{"formula": "gaseous SiF2(NH2)2", "xc": "ωB97X-D3(BJ)", "μ [D]": 2.51}
{"formula": "SrTiO₃ glass", "case": "reaction Sr-O + HF → Sr-F + H-O of one molecule with one Sr-O bond, at one 2.66 Å bond picked for a low transition state, with the attacked Sr bonded to 7 O, and the leaving O to 1 Ti and 3 Sr at angles of 81°, 107° and 136° to the bond", "xc": "r²SCAN+rVV10", "remark": "this method missed its lab check on reaction energies; a learned potential made the glass; other bonds change too; the search is unsure in glasses with a metal; the molecule falls apart with no barrier; the attacked bond doesn't fully break", "reaction Gibbs energy at 25 °C and 1 bar partial pressure of each gas [eV]": -1.04, "reaction Gibbs energy at 400 °C and 1 bar partial pressure of each gas [eV]": -0.49, "reaction Gibbs energy at 900 °C and 1 bar partial pressure of each gas [eV]": 0.22}
{"formula": "dissociation of adsorbed BH₃ into adsorbed BH₂ and H on Cl-precovered Rh(211) (5.6 Cl atoms per nm²)", "case": "1.07 nm² cell", "xc": "harmonic transition-state theory on rev-vdW-DF2", "remark": "this method missed its lab check on clean surfaces' barriers; any barrier to entering the layer is left out", "log10 of the reactive sticking coefficient at 300 °C, neglecting site blocking by the layer": 0.0}
{"formula": "2×1 reconstruction of the clean Ge(001) surface", "case": "reaction Si3H8(g) → SiH(SiH3)2* + H* (dissociative adsorption; SiH(SiH3)2 goes to the Sn atom and H to the Ge atom) at neighbouring atoms of two dimers in one row (bare Ge and bare Sn), 2.56 nm² cell", "xc": "r²SCAN+rVV10", "remark": "this method missed its lab check on barriers; a state with two lone dangling bonds may have a lower, spin-polarized form", "Ea (relative to the adsorbed state) [eV]": 0.71, "transition-state energy relative to the separated reactants [eV]": -0.02, "reverse reaction barrier [eV]": 1.48, "effective energy barrier (largest climb from any state to any later state on the path) [eV]": 0.71}
{"formula": "an extra Ni atom in amorphous GeS2", "case": "mean over cells' lowest sites", "xc": "HSE06 on r²SCAN geometries", "remark": "not checked against measurements; a learned potential made the glass; the guest binds to a flaw of the glass in some cells", "transition level ε(2+/+) measured from the VBM [eV]": 0.14, "transition level ε(+/0) measured from the VBM [eV]": 0.54, "transition level ε(0/-) measured from the VBM [eV]": 1.49}
{"formula": "homogeneous gas-phase protolytic reaction between WClF₅ and HCl producing WCl₂F₄ and HF", "xc": "CCSD(T)//ωB97X-D3(BJ)", "remark": "the same calculation in ωB97M-V missed its lab check on activation energies; its basis overbinds saddles with such heavy atoms, so the barrier is probably too low", "ΔH‡(298 K) relative to separated reactants on the singlet surface [kJ mol⁻¹]": 105.1}
{"formula": "a perfect crystal of fcc Ir", "case": "pulled normal to (331) at 0 K with the lateral lattice held and no shear, in its smallest cell, which allows no slip", "xc": "RPBE", "remark": "not checked against measurements", "ideal tensile strength σ_max (peak normal stress) [GPa]": 41.8}
{"formula": "trigonal Ta₂C", "sg": "P-3m1", "case": "Fᵢ, under 1 bar of F2, if no compound forms", "xc": "r2SCAN", "remark": "not checked against measurements; beyond the dilute limit, so only a formal value", "log₁₀ ceq (dissolved F atoms per host atom, T = 100 °C)": 7.7, "log₁₀ ceq (dissolved F atoms per host atom, T = 400 °C)": 2.0, "log₁₀ ceq (dissolved F atoms per host atom, T = 800 °C)": -0.6}